First-principles data

## MnCoB₂ (P-1)
r²SCAN results
E_f: -0.34 eV/atom

## Ce₆SiO₁₂ (R-3)
PBEsol results
E_f: -3.28 eV/atom